DFT results

amorphous InGaZnO4 (a-InGaZnO4), In atom (with a share of the trapped electrons; neighbours O at 2.11, 2.18, 2.18 and 2.46 Å; nearest metal In at 2.84 Å; 4.25 Å from the defect) at interstitial H (charge -1; as a hydroxyl; nearest metals Zn at 2.4 Å, Zn at 2.5 Å, In at 2.6 Å, Zn at 3.0 Å and Ga at 3.4 Å)
functional: r²SCAN
remark: not checked against measurements; a learned potential made the glass; metals trap two of the electrons, and in HSE06 such forms are almost never as stable as charge +1; without the cell's charged background, about 0.2 eV higher per unit of positive charge; with the core hole its sign may differ
initial-state In 1s core-level shift (CLS) from the mean In binding energy in the defect-free film: 0.12 eV
initial-state contribution to the In 1s binding energy shift, referenced to the same atom with no defect present: 0.08 eV

a-InGaZnO (In:Ga:Zn = 10:1:1), In atom (bonded to 5 O; 2.50 Å from the defect) at an O vacancy (charge 0; the missing O was bonded to 3 In; nearest metals In at 1.3 Å, In at 1.9 Å, In at 2.5 Å, In at 3.6 Å and In at 3.6 Å)
functional: r²SCAN
remark: not checked against measurements; a learned potential made the glass; includes a lasting rearrangement of the glass; with the core hole its sign may differ
initial-state In 1s core-level shift (CLS) from the mean In binding energy in the defect-free film: 0.00 eV
initial-state contribution to the In 1s binding energy shift, referenced to the same atom with no defect present: 0.50 eV

indium zinc oxide (amorphous, 1 In per 3 Zn), In atom (bonded to 5 O; to 6 O without the defect; 2.69 Å from the defect) at an O vacancy holding one H (charge +1; as H on metal; the missing O was bonded to 3 In and 1 Zn; nearest metals Zn at 2.0 Å, In at 2.1 Å, In at 2.2 Å, In at 2.7 Å and Zn at 2.8 Å)
functional: r²SCAN
remark: not checked against measurements; a learned potential made the glass; without the cell's charged background, about 0.2 eV higher per unit of positive charge; with the core hole its sign may differ
initial-state In 1s core-level shift (CLS) from the mean In binding energy in the defect-free film: 0.05 eV
initial-state contribution to the In 1s binding energy shift, referenced to the same atom with no defect present: -0.01 eV

a-InGaZnO (In:Ga:Zn = 1:2:1), In atom (bonded to 4 O; to 6 O without the defect; 2.52 Å from the defect) at an O vacancy holding one H (charge +1; as H on metal; the missing O was bonded to 3 In and 1 Ga; nearest metals In at 1.9 Å, In at 2.5 Å, In at 2.6 Å, Ga at 2.7 Å and Zn at 3.0 Å)
functional: r²SCAN
remark: not checked against measurements; a learned potential made the glass; includes a lasting rearrangement of the glass; without the cell's charged background, about 0.2 eV higher per unit of positive charge; with the core hole its sign may differ
initial-state In 1s core-level shift (CLS) from the mean In binding energy in the defect-free film: 0.51 eV
initial-state contribution to the In 1s binding energy shift, referenced to the same atom with no defect present: 0.56 eV

indium gallium oxide (amorphous, 3 In per 1 Ga), In atom (bonded to 6 O; 2.95 Å from the defect) at an O vacancy holding two H (charge +2; as one H on metal and a hydroxyl; the missing O was bonded to 1 In and 2 Ga; nearest metals Ga at 1.7 Å, Ga at 2.2 Å, In at 2.4 Å, In at 3.2 Å and Ga at 3.4 Å)
functional: r²SCAN
remark: not checked against measurements; a learned potential made the glass; includes a lasting rearrangement of the glass; without the cell's charged background, about 0.2 eV higher per unit of positive charge; with the core hole its sign may differ
initial-state In 1s core-level shift (CLS) from the mean In binding energy in the defect-free film: 0.32 eV
initial-state contribution to the In 1s binding energy shift, referenced to the same atom with no defect present: 0.06 eV

a-InGaZnO (In:Ga:Zn = 3:1:2), In atom (bonded to 6 O; 2.68 Å from the defect) at interstitial H (charge -1; as a hydroxyl; nearest metals Ga at 2.3 Å, In at 2.7 Å, In at 2.7 Å, Zn at 3.1 Å and In at 3.2 Å)
functional: r²SCAN
remark: not checked against measurements; a learned potential made the glass; metals trap two of the electrons, and in HSE06 such forms are almost never as stable as charge +1; includes a lasting rearrangement of the glass; without the cell's charged background, about 0.2 eV higher per unit of positive charge; with the core hole its sign may differ
initial-state In 1s core-level shift (CLS) from the mean In binding energy in the defect-free film: -0.23 eV
initial-state contribution to the In 1s binding energy shift, referenced to the same atom with no defect present: 0.05 eV

indium zinc oxide (amorphous, 2 In per 1 Zn), In atom (neighbours O at 2.05, 2.08, 2.16, 2.17 and 2.28 Å; nearest metal Zn at 3.07 Å; 2.37 Å from the defect) at interstitial H (charge +1; as a hydroxyl; nearest metals In at 2.4 Å, In at 2.7 Å, In at 2.8 Å, In at 2.9 Å and In at 3.3 Å)
functional: r²SCAN
remark: not checked against measurements; a learned potential made the glass; without the cell's charged background, about 0.2 eV higher per unit of positive charge; with the core hole its sign may differ
initial-state In 1s core-level shift (CLS) from the mean In binding energy in the defect-free film: 0.22 eV
initial-state contribution to the In 1s binding energy shift, referenced to the same atom with no defect present: 0.48 eV

a-InGaZnO (In:Ga:Zn = 4:1:1), In atom (bonded to 5 O; 3.53 Å from the defect) at an O vacancy holding one H (charge +1; as H on metal; the missing O was bonded to 2 In and 1 Ga; nearest metals In at 2.0 Å, In at 2.2 Å, Ga at 2.9 Å, In at 3.3 Å and In at 3.9 Å)
functional: r²SCAN
remark: not checked against measurements; a learned potential made the glass; includes a lasting rearrangement of the glass; without the cell's charged background, about 0.2 eV higher per unit of positive charge; with the core hole its sign may differ
initial-state In 1s core-level shift (CLS) from the mean In binding energy in the defect-free film: 0.32 eV
initial-state contribution to the In 1s binding energy shift, referenced to the same atom with no defect present: 0.03 eV

a-InGaZnO (In:Ga:Zn = 5:1:3), In atom (bonded to 4 O; to 5 O without the defect; 3.86 Å from the defect) at an O vacancy holding one H (charge -1; as H on metal; the missing O was bonded to 3 In and 1 Zn; nearest metals In at 1.9 Å, Zn at 2.3 Å, In at 2.3 Å, In at 2.5 Å and In at 3.7 Å)
functional: r²SCAN
remark: not checked against measurements; a learned potential made the glass; it may ionize in a larger cell; metals trap two of the electrons, and in HSE06 such forms are almost never as stable as charge +1; without the cell's charged background, about 0.2 eV higher per unit of positive charge; with the core hole its sign may differ
initial-state In 1s core-level shift (CLS) from the mean In binding energy in the defect-free film: 0.45 eV
initial-state contribution to the In 1s binding energy shift, referenced to the same atom with no defect present: -0.10 eV

a-InGaZnO (In:Ga:Zn = 4:2:3), In atom (bonded to 5 O; 3.22 Å from the defect) at an O vacancy (charge +2; the missing O was bonded to 3 In and 1 Ga; nearest metals In at 2.0 Å, In at 2.4 Å, In at 2.7 Å, Ga at 2.9 Å and In at 3.2 Å)
functional: r²SCAN
remark: not checked against measurements; a learned potential made the glass; without the cell's charged background, about 0.2 eV higher per unit of positive charge; with the core hole its sign may differ
initial-state In 1s core-level shift (CLS) from the mean In binding energy in the defect-free film: -0.01 eV
initial-state contribution to the In 1s binding energy shift, referenced to the same atom with no defect present: -0.08 eV

a-InGaZnO (In:Ga:Zn = 1:1:4), In atom (bonded to 5 O; 2.58 Å from the defect) at interstitial H (charge -1; as a hydroxyl; nearest metals Ga at 2.5 Å, In at 2.5 Å, In at 2.6 Å, In at 2.7 Å and Zn at 2.8 Å)
functional: r²SCAN
remark: not checked against measurements; a learned potential made the glass; it may ionize in a larger cell; metals trap two of the electrons, and in HSE06 such forms are almost never as stable as charge +1; includes a lasting rearrangement of the glass; without the cell's charged background, about 0.2 eV higher per unit of positive charge; with the core hole its sign may differ
initial-state In 1s core-level shift (CLS) from the mean In binding energy in the defect-free film: 0.04 eV
initial-state contribution to the In 1s binding energy shift, referenced to the same atom with no defect present: -0.04 eV

indium zinc oxide (amorphous, 1 In per 2 Zn), In atom (bonded to 5 O; 3.22 Å from the defect) at an O vacancy holding two H (charge 0; as two H on metals; the missing O was bonded to 4 In; nearest metals In at 2.3 Å, In at 2.6 Å, In at 2.6 Å, In at 2.8 Å and Zn at 3.0 Å)
functional: r²SCAN
remark: not checked against measurements; a learned potential made the glass; with the core hole its sign may differ
initial-state In 1s core-level shift (CLS) from the mean In binding energy in the defect-free film: 0.60 eV
initial-state contribution to the In 1s binding energy shift, referenced to the same atom with no defect present: 0.05 eV

indium zinc oxide (amorphous, 1 In per 1 Zn), In atom (bonded to 5 O and 1 H; to 5 O without the defect; 2.36 Å from the defect) at an O vacancy holding one H (charge +1; as H on metal; the missing O was bonded to 4 In; nearest metals In at 2.1 Å, In at 2.2 Å, In at 2.2 Å, In at 2.4 Å and Zn at 3.5 Å)
functional: r²SCAN
remark: not checked against measurements; a learned potential made the glass; without the cell's charged background, about 0.2 eV higher per unit of positive charge; with the core hole its sign may differ
initial-state In 1s core-level shift (CLS) from the mean In binding energy in the defect-free film: 0.08 eV
initial-state contribution to the In 1s binding energy shift, referenced to the same atom with no defect present: 0.28 eV

amorphous In-Ga-Zn oxide (In:Ga:Zn = 2:1:1), In atom (bonded to 6 O; 3.95 Å from the defect) at an O vacancy holding one H (charge +1; as H on metal; the missing O was bonded to 1 In, 1 Ga and 1 Zn; nearest metals Zn at 1.7 Å, In at 2.1 Å, Ga at 2.5 Å, Ga at 3.0 Å and Zn at 3.6 Å)
functional: r²SCAN
remark: not checked against measurements; a learned potential made the glass; includes a lasting rearrangement of the glass; without the cell's charged background, about 0.2 eV higher per unit of positive charge; with the core hole its sign may differ
initial-state In 1s core-level shift (CLS) from the mean In binding energy in the defect-free film: 0.11 eV
initial-state contribution to the In 1s binding energy shift, referenced to the same atom with no defect present: -0.09 eV

a-InGaZnO (In:Ga:Zn = 3:2:1), In atom (bonded to 5 O; to 6 O without the defect; 2.33 Å from the defect) at an O vacancy (charge 0; the missing O was bonded to 3 In and 1 Ga; nearest metals In at 1.4 Å, Ga at 2.1 Å, In at 2.3 Å, In at 2.6 Å and Zn at 3.3 Å)
functional: r²SCAN
remark: not checked against measurements; a learned potential made the glass; it may ionize in a larger cell; with the core hole its sign may differ
initial-state In 1s core-level shift (CLS) from the mean In binding energy in the defect-free film: -0.32 eV
initial-state contribution to the In 1s binding energy shift, referenced to the same atom with no defect present: 0.29 eV

a-InGaZnO (In:Ga:Zn = 5:1:6), In atom (bonded to 6 O; to 5 O without the defect; 3.35 Å from the defect) at an O vacancy (charge +2; the missing O was bonded to 2 In and 1 Zn; nearest metals Zn at 2.1 Å, In at 2.4 Å, In at 2.4 Å, Zn at 3.0 Å and In at 3.3 Å)
functional: r²SCAN
remark: not checked against measurements; a learned potential made the glass; includes a lasting rearrangement of the glass; without the cell's charged background, about 0.2 eV higher per unit of positive charge; with the core hole its sign may differ
initial-state In 1s core-level shift (CLS) from the mean In binding energy in the defect-free film: 0.20 eV
initial-state contribution to the In 1s binding energy shift, referenced to the same atom with no defect present: -0.14 eV

indium gallium oxide (amorphous, 1 In per 2 Ga), In atom (bonded to 5 O; 3.44 Å from the defect) at an O vacancy (charge +2; the missing O was bonded to 1 In and 2 Ga; nearest metals In at 1.9 Å, Ga at 2.0 Å, Ga at 2.1 Å, In at 3.3 Å and In at 3.4 Å)
functional: r²SCAN
remark: not checked against measurements; a learned potential made the glass; includes a lasting rearrangement of the glass; without the cell's charged background, about 0.2 eV higher per unit of positive charge; with the core hole its sign may differ
initial-state In 1s core-level shift (CLS) from the mean In binding energy in the defect-free film: 0.72 eV
initial-state contribution to the In 1s binding energy shift, referenced to the same atom with no defect present: 0.46 eV

a-InGaZnO (In:Ga:Zn = 3:1:1), In atom (bonded to 6 O; 3.30 Å from the defect) at interstitial H (charge +1; as a hydroxyl; nearest metals In at 2.5 Å, Zn at 2.6 Å, In at 2.8 Å, In at 2.8 Å and Zn at 2.8 Å)
functional: r²SCAN
remark: not checked against measurements; a learned potential made the glass; includes a lasting rearrangement of the glass; without the cell's charged background, about 0.2 eV higher per unit of positive charge; with the core hole its sign may differ
initial-state In 1s core-level shift (CLS) from the mean In binding energy in the defect-free film: -0.11 eV
initial-state contribution to the In 1s binding energy shift, referenced to the same atom with no defect present: 0.17 eV

indium gallium oxide (amorphous, 2 In per 1 Ga), In atom (bonded to 6 O; 3.72 Å from the defect) at an O vacancy (charge 0; the missing O was bonded to 1 In and 2 Ga; nearest metals Ga at 2.0 Å, In at 2.1 Å, Ga at 2.3 Å, In at 2.4 Å and In at 3.2 Å)
functional: r²SCAN
remark: not checked against measurements; a learned potential made the glass; with the core hole its sign may differ
initial-state In 1s core-level shift (CLS) from the mean In binding energy in the defect-free film: 0.42 eV
initial-state contribution to the In 1s binding energy shift, referenced to the same atom with no defect present: 0.04 eV

a-InGaZnO (In:Ga:Zn = 1:1:2), In atom (bonded to 5 O; to 6 O without the defect; 2.45 Å from the defect) at an O vacancy (charge 0; the missing O was bonded to 1 In, 1 Ga and 2 Zn; nearest metals Zn at 1.8 Å, Ga at 2.1 Å, In at 2.5 Å, Zn at 2.6 Å and Zn at 2.9 Å)
functional: r²SCAN
remark: not checked against measurements; a learned potential made the glass; with the core hole its sign may differ
initial-state In 1s core-level shift (CLS) from the mean In binding energy in the defect-free film: -0.08 eV
initial-state contribution to the In 1s binding energy shift, referenced to the same atom with no defect present: 0.30 eV